Simulation summary

compound; space group; functional; remark; m_h* (harmonic average over directions) [m₀]
LiTiRhPb; F-43m; revTPSS; doubtful; 0.991